First-principles data

With PBE, we obtain for a (110)-oriented surface of Fe₂Ni in I4/mmm (t_film = 3.5 Å) a net spin moment of 2.16 μ_B/atom.